DFT results

## amorphous multicomponent oxide with In, Ga and Zn cations in a mole ratio of 2:1:1, O atom (bonded to 1 In, 1 Ga and 1 Zn; 2.93 Å from the defect) at interstitial H (charge -1; as H on metal; nearest metals Ga at 1.8 Å, In at 2.0 Å, Zn at 2.5 Å, In at 3.1 Å and Ga at 3.2 Å)
r²SCAN results
remark: not checked against measurements; a learned potential made the glass; usually not the lowest form at this charge; without the cell's charged background, about 0.2 eV higher per unit of positive charge; with the core hole its sign may differ
initial-state O 1s binding-energy shift (relative to its element's mean in the defect-free film): -0.22 eV
initial-state O 1s binding-energy shift (relative to the same atom without the defect): -0.03 eV

## amorphous InGaZnO4 with a low mass density of 4.75 g cm⁻³, O atom (bonded to 2 In and 1 Ga; 3.35 Å from the defect) at an O vacancy (charge 0; the missing O was bonded to 3 In; nearest metals In at 1.9 Å, In at 2.1 Å, In at 2.4 Å, Ga at 3.3 Å and Ga at 3.6 Å)
r²SCAN results
remark: not checked against measurements; a learned potential made the glass; with the core hole its sign may differ
initial-state O 1s binding-energy shift (relative to its element's mean in the defect-free film): -0.29 eV
initial-state O 1s binding-energy shift (relative to the same atom without the defect): 0.28 eV

## amorphous multicomponent oxide with In, Ga and Zn cations in a mole ratio of 2:1:2, O atom (bonded to 2 In, 1 Ga and 1 Zn; 3.84 Å from the defect) at an O vacancy (charge 0; the missing O was bonded to 1 In and 2 Ga; nearest metals Ga at 1.2 Å, In at 1.9 Å, Ga at 2.1 Å, Ga at 3.3 Å and Zn at 3.4 Å)
r²SCAN results
remark: not checked against measurements; a learned potential made the glass; it may ionize in a larger cell; with the core hole its sign may differ
initial-state O 1s binding-energy shift (relative to its element's mean in the defect-free film): -0.34 eV
initial-state O 1s binding-energy shift (relative to the same atom without the defect): 0.09 eV

## amorphous multicomponent oxide with In, Ga and Zn cations in a mole ratio of 1:2:1, O atom (bonded to 3 Ga; 3.82 Å from the defect) at interstitial H (charge -1; as a hydroxyl; nearest metals Ga at 2.4 Å, Zn at 2.5 Å, Zn at 2.5 Å, In at 2.6 Å and Ga at 2.8 Å)
r²SCAN results
remark: not checked against measurements; a learned potential made the glass; metals trap two of the electrons, and in HSE06 such forms are almost never as stable as charge +1; without the cell's charged background, about 0.2 eV higher per unit of positive charge; with the core hole its sign may differ
initial-state O 1s binding-energy shift (relative to its element's mean in the defect-free film): 0.83 eV
initial-state O 1s binding-energy shift (relative to the same atom without the defect): 0.17 eV

## amorphous oxide of In and Zn in the atomic ratio 1:3, O atom (bonded to 1 In and 3 Zn; 2.81 Å from the defect) at an O vacancy holding one H (charge +1; as H on metal; the missing O was bonded to 2 In and 2 Zn; nearest metals Zn at 1.8 Å, Zn at 2.3 Å, In at 2.5 Å, In at 2.6 Å and Zn at 2.8 Å)
r²SCAN results
remark: not checked against measurements; a learned potential made the glass; without the cell's charged background, about 0.2 eV higher per unit of positive charge; with the core hole its sign may differ
initial-state O 1s binding-energy shift (relative to its element's mean in the defect-free film): 0.58 eV
initial-state O 1s binding-energy shift (relative to the same atom without the defect): -0.01 eV

## amorphous multicomponent oxide with In, Ga and Zn cations in a mole ratio of 4:1:1, O atom (bonded to 2 In, 1 Ga and 1 Zn; 3.65 Å from the defect) at an O vacancy holding one H (charge -1; as H on metal; the missing O was bonded to 3 In and 1 Ga; nearest metals In at 2.2 Å, In at 2.2 Å, Ga at 2.6 Å, In at 2.9 Å and In at 3.0 Å)
r²SCAN results
remark: not checked against measurements; a learned potential made the glass; metals trap two of the electrons, and in HSE06 such forms are almost never as stable as charge +1; includes a lasting rearrangement of the glass; without the cell's charged background, about 0.2 eV higher per unit of positive charge; with the core hole its sign may differ
initial-state O 1s binding-energy shift (relative to its element's mean in the defect-free film): 0.84 eV
initial-state O 1s binding-energy shift (relative to the same atom without the defect): -0.06 eV

## amorphous Ga2O3 (a-Ga2O3), O atom (bonded to 3 Ga; 3.16 Å from the defect) at interstitial H (charge -1; as a hydroxyl; nearest metals Ga at 2.5 Å, Ga at 2.5 Å, Ga at 2.6 Å, Ga at 2.7 Å and Ga at 2.7 Å)
r²SCAN results
remark: not checked against measurements; a learned potential made the glass; metals trap two of the electrons, and in HSE06 such forms are almost never as stable as charge +1; includes a lasting rearrangement of the glass; without the cell's charged background, about 0.2 eV higher per unit of positive charge; with the core hole its sign may differ
initial-state O 1s binding-energy shift (relative to its element's mean in the defect-free film): -0.10 eV
initial-state O 1s binding-energy shift (relative to the same atom without the defect): -0.23 eV

## amorphous multicomponent oxide with In, Ga and Zn cations in a mole ratio of 1:3:6, O atom (bonded to 1 Ga and 2 Zn; 2.89 Å from the defect) at an O vacancy holding one H (charge -1; as H on metal; the missing O was bonded to 1 In and 2 Zn; nearest metals Zn at 1.8 Å, In at 2.1 Å, Zn at 2.8 Å, Zn at 2.8 Å and Zn at 3.0 Å)
r²SCAN results
remark: not checked against measurements; a learned potential made the glass; it may ionize in a larger cell; metals trap two of the electrons, and in HSE06 such forms are almost never as stable as charge +1; without the cell's charged background, about 0.2 eV higher per unit of positive charge; with the core hole its sign may differ
initial-state O 1s binding-energy shift (relative to its element's mean in the defect-free film): 0.05 eV
initial-state O 1s binding-energy shift (relative to the same atom without the defect): -0.10 eV

## amorphous In-Ga-Zn oxide (In:Ga:Zn = 3:2:1), O atom (bonded to 2 In, 1 Ga and 1 Zn; to 2 Ga and 1 Zn without the defect; 3.14 Å from the defect) at an O vacancy (charge +2; the missing O was bonded to 2 In and 2 Ga; nearest metals In at 2.2 Å, Ga at 2.2 Å, Ga at 2.3 Å, In at 2.4 Å and In at 3.0 Å)
r²SCAN results
remark: not checked against measurements; a learned potential made the glass; includes a lasting rearrangement of the glass; without the cell's charged background, about 0.2 eV higher per unit of positive charge; with the core hole its sign may differ
initial-state O 1s binding-energy shift (relative to its element's mean in the defect-free film): 0.22 eV
initial-state O 1s binding-energy shift (relative to the same atom without the defect): 0.60 eV

## amorphous In-Ga oxide (In:Ga = 1:1), O atom (bonded to 3 In; 3.32 Å from the defect) at an O vacancy (charge 0; the missing O was bonded to 1 In and 2 Ga; nearest metals Ga at 1.5 Å, Ga at 1.6 Å, In at 2.3 Å, In at 3.5 Å and Ga at 3.6 Å)
r²SCAN results
remark: not checked against measurements; a learned potential made the glass; includes a lasting rearrangement of the glass; with the core hole its sign may differ
initial-state O 1s binding-energy shift (relative to its element's mean in the defect-free film): -0.29 eV
initial-state O 1s binding-energy shift (relative to the same atom without the defect): 0.08 eV

## amorphous In-Ga oxide (In:Ga = 1:5), O atom (bonded to 3 Ga; 2.95 Å from the defect) at an O vacancy holding two H (charge 0; as two H on metals; the missing O was bonded to 3 Ga; nearest metals Ga at 2.0 Å, Ga at 2.0 Å, Ga at 2.5 Å, Ga at 3.2 Å and Ga at 3.6 Å)
r²SCAN results
remark: not checked against measurements; a learned potential made the glass; with the core hole its sign may differ
initial-state O 1s binding-energy shift (relative to its element's mean in the defect-free film): -0.14 eV
initial-state O 1s binding-energy shift (relative to the same atom without the defect): -0.13 eV

## amorphous multicomponent oxide with In, Ga and Zn cations in a mole ratio of 1:1:2, O atom (bonded to 1 Ga and 2 Zn; 2.89 Å from the defect) at interstitial H (charge +1; as a hydroxyl; nearest metals Ga at 2.4 Å, Zn at 2.5 Å, Ga at 3.2 Å, In at 3.3 Å and In at 3.6 Å)
r²SCAN results
remark: not checked against measurements; a learned potential made the glass; without the cell's charged background, about 0.2 eV higher per unit of positive charge; with the core hole its sign may differ
initial-state O 1s binding-energy shift (relative to its element's mean in the defect-free film): 0.01 eV
initial-state O 1s binding-energy shift (relative to the same atom without the defect): 0.09 eV

## amorphous multicomponent oxide with In, Ga and Zn cations in a mole ratio of 2:2:1, O atom (bonded to 2 In and 1 Zn; 3.69 Å from the defect) at interstitial H (charge +1; as a hydroxyl; nearest metals Zn at 2.4 Å, Zn at 2.4 Å, In at 2.7 Å, In at 3.4 Å and Ga at 3.5 Å)
r²SCAN results
remark: not checked against measurements; a learned potential made the glass; without the cell's charged background, about 0.2 eV higher per unit of positive charge; with the core hole its sign may differ
initial-state O 1s binding-energy shift (relative to its element's mean in the defect-free film): -0.12 eV
initial-state O 1s binding-energy shift (relative to the same atom without the defect): -0.03 eV

## amorphous oxide of In and Ga in the atomic ratio 1:2, O atom (bonded to 1 In and 2 Ga; 3.27 Å from the defect) at interstitial H (charge -1; as H on metal; nearest metals Ga at 1.5 Å, Ga at 2.2 Å, Ga at 2.8 Å, Ga at 3.1 Å and Ga at 3.7 Å)
r²SCAN results
remark: not checked against measurements; a learned potential made the glass; usually not the lowest form at this charge; includes a lasting rearrangement of the glass; without the cell's charged background, about 0.2 eV higher per unit of positive charge; with the core hole its sign may differ
initial-state O 1s binding-energy shift (relative to its element's mean in the defect-free film): -0.62 eV
initial-state O 1s binding-energy shift (relative to the same atom without the defect): -0.10 eV

## amorphous oxide of In and Zn in the atomic ratio 5:1, O atom (bonded to 3 In; 2.25 Å from the defect) at interstitial H (charge -1; as a hydroxyl; nearest metals In at 2.4 Å, In at 2.7 Å, In at 2.7 Å, In at 2.7 Å and In at 2.8 Å)
r²SCAN results
remark: not checked against measurements; a learned potential made the glass; it may ionize in a larger cell; metals trap two of the electrons, and in HSE06 such forms are almost never as stable as charge +1; without the cell's charged background, about 0.2 eV higher per unit of positive charge; with the core hole its sign may differ
initial-state O 1s binding-energy shift (relative to its element's mean in the defect-free film): -0.22 eV
initial-state O 1s binding-energy shift (relative to the same atom without the defect): -0.17 eV

## amorphous In-Ga-Zn oxide (In:Ga:Zn = 5:1:3), O atom (bonded to 2 In and 2 Zn; 3.16 Å from the defect) at interstitial H (charge +1; as a hydroxyl; nearest metals Zn at 2.4 Å, In at 2.7 Å, In at 2.9 Å, In at 2.9 Å and In at 2.9 Å)
r²SCAN results
remark: not checked against measurements; a learned potential made the glass; includes a lasting rearrangement of the glass; without the cell's charged background, about 0.2 eV higher per unit of positive charge; with the core hole its sign may differ
initial-state O 1s binding-energy shift (relative to its element's mean in the defect-free film): 0.02 eV
initial-state O 1s binding-energy shift (relative to the same atom without the defect): -0.20 eV

## amorphous In-Ga-Zn oxide (In:Ga:Zn = 4:2:3), O atom (bonded to 2 In and 1 Ga; 2.46 Å from the defect) at an O vacancy (charge +2; the missing O was bonded to 1 In, 2 Ga and 1 Zn; nearest metals In at 2.2 Å, Ga at 2.2 Å, Ga at 2.4 Å, Zn at 3.1 Å and Ga at 3.2 Å)
r²SCAN results
remark: not checked against measurements; a learned potential made the glass; the structure isn't a minimum in HSE06; without the cell's charged background, about 0.2 eV higher per unit of positive charge; with the core hole its sign may differ
initial-state O 1s binding-energy shift (relative to its element's mean in the defect-free film): -0.08 eV
initial-state O 1s binding-energy shift (relative to the same atom without the defect): 0.42 eV

## amorphous oxide of In and Zn in the atomic ratio 2:1, O atom (bonded to 4 In; 3.04 Å from the defect) (the higher in shift of 2 such) at an O vacancy holding two H (charge +2; as one H on metal and a hydroxyl; the missing O was bonded to 4 In; nearest metals In at 2.1 Å, In at 2.2 Å, In at 2.7 Å, In at 3.1 Å and In at 3.5 Å)
r²SCAN results
remark: not checked against measurements; a learned potential made the glass; without the cell's charged background, about 0.2 eV higher per unit of positive charge; with the core hole its sign may differ
initial-state O 1s binding-energy shift (relative to its element's mean in the defect-free film): 0.23 eV
initial-state O 1s binding-energy shift (relative to the same atom without the defect): 0.23 eV

## amorphous In-Ga-Zn oxide (In:Ga:Zn = 5:1:6), O atom (bonded to 3 In; to 2 In and 2 Zn without the defect; 3.49 Å from the defect) at interstitial H (charge -1; as a hydroxyl; nearest metals Zn at 2.3 Å, Zn at 2.3 Å, Zn at 2.5 Å, In at 2.6 Å and Ga at 2.7 Å)
r²SCAN results
remark: not checked against measurements; a learned potential made the glass; it may ionize in a larger cell; metals trap two of the electrons, and in HSE06 such forms are almost never as stable as charge +1; includes a lasting rearrangement of the glass; without the cell's charged background, about 0.2 eV higher per unit of positive charge; with the core hole its sign may differ
initial-state O 1s binding-energy shift (relative to its element's mean in the defect-free film): 0.06 eV
initial-state O 1s binding-energy shift (relative to the same atom without the defect): 0.20 eV

## amorphous oxide of In and Zn in the atomic ratio 1:2, O atom (bonded to 1 In and 3 Zn; 2.64 Å from the defect) (the lower in shift of 2 such) at an O vacancy holding one H (charge -1; as H on metal; the missing O was bonded to 2 In and 2 Zn; nearest metals Zn at 1.9 Å, Zn at 2.0 Å, In at 2.2 Å, In at 2.4 Å and Zn at 3.3 Å)
r²SCAN results
remark: not checked against measurements; a learned potential made the glass; it may ionize in a larger cell; metals trap two of the electrons, and in HSE06 such forms are almost never as stable as charge +1; without the cell's charged background, about 0.2 eV higher per unit of positive charge; with the core hole its sign may differ
initial-state O 1s binding-energy shift (relative to its element's mean in the defect-free film): -0.16 eV
initial-state O 1s binding-energy shift (relative to the same atom without the defect): 0.12 eV

## amorphous oxide of In and Ga in the atomic ratio 3:1, O atom (bonded to 2 In and 1 Ga; 3.13 Å from the defect) at an O vacancy (charge +2; the missing O was bonded to 2 In and 1 Ga; nearest metals In at 2.1 Å, Ga at 2.4 Å, In at 2.8 Å, In at 3.1 Å and In at 3.5 Å)
r²SCAN results
remark: not checked against measurements; a learned potential made the glass; includes a lasting rearrangement of the glass; without the cell's charged background, about 0.2 eV higher per unit of positive charge; with the core hole its sign may differ
initial-state O 1s binding-energy shift (relative to its element's mean in the defect-free film): 0.28 eV
initial-state O 1s binding-energy shift (relative to the same atom without the defect): -0.18 eV

## amorphous oxide of Ga and Zn in the atomic ratio 1:1, O atom (bonded to 2 Ga and 1 Zn; 2.98 Å from the defect) at interstitial H (charge -1; as a hydroxyl; nearest metals Ga at 2.4 Å, Zn at 2.4 Å, Ga at 2.7 Å, Ga at 2.8 Å and Ga at 2.8 Å)
r²SCAN results
remark: not checked against measurements; a learned potential made the glass; metals trap two of the electrons, and in HSE06 such forms are almost never as stable as charge +1; includes a lasting rearrangement of the glass; without the cell's charged background, about 0.2 eV higher per unit of positive charge; with the core hole its sign may differ
initial-state O 1s binding-energy shift (relative to its element's mean in the defect-free film): 0.12 eV
initial-state O 1s binding-energy shift (relative to the same atom without the defect): -0.16 eV

## amorphous La2O3 on amorphous HfO2, model's only O atom bonded to six La in the amorphous La2O3 in a stack
PBEsol on HSE06 geometries results
remark: atoms' shifts narrowly missed their lab check; one small model of the interface
initial-state O 1s binding-energy shift (relative to the mean line inside the amorphous La2O3): 0.02 eV

## amorphous In-Ga-Zn oxide (In:Ga:Zn = 3:1:1), O atom (of a hydroxyl; neighbours In at 2.13 Å (which has 6 O), In at 2.35 Å (6 O), In at 2.63 Å (6 O); H at 0.991 Å; 0.99 Å from the defect) at an O vacancy holding two H (charge +2; as one H on metal and a hydroxyl; the missing O was bonded to 3 In; nearest metals In at 1.8 Å, In at 2.5 Å, In at 2.7 Å, Zn at 3.3 Å and In at 3.5 Å)
r²SCAN results
remark: not checked against measurements; a learned potential made the glass; without the cell's charged background, about 0.2 eV higher per unit of positive charge; with the core hole its sign may differ
initial-state O 1s binding-energy shift (relative to its element's mean in the defect-free film): -0.04 eV
initial-state O 1s binding-energy shift (relative to the same atom without the defect): 0.70 eV

## amorphous multicomponent oxide with In, Ga and Zn cations in a mole ratio of 10:1:1, O atom (neighbours Zn at 1.99 Å (which has 5 O), In at 2.00 Å (5 O), In at 2.05 Å (5 O)), quenched sample no. 2, free of defects
r²SCAN results
remark: not checked against measurements; a learned potential made the glass
initial-state O 1s binding-energy shift (relative to its element's mean in the defect-free film): -0.29 eV

## amorphous In-Ga-Zn oxide (In:Ga:Zn = 1:3:2), O atom (bonded to 1 Ga and 2 Zn; 2.76 Å from the defect) at an O vacancy (charge +2; the missing O was bonded to 1 In, 1 Ga and 1 Zn; nearest metals Zn at 2.4 Å, In at 2.9 Å, Ga at 3.2 Å, Ga at 3.3 Å and Ga at 3.4 Å)
r²SCAN results
remark: not checked against measurements; a learned potential made the glass; without the cell's charged background, about 0.2 eV higher per unit of positive charge; with the core hole its sign may differ
initial-state O 1s binding-energy shift (relative to its element's mean in the defect-free film): -0.69 eV
initial-state O 1s binding-energy shift (relative to the same atom without the defect): 0.02 eV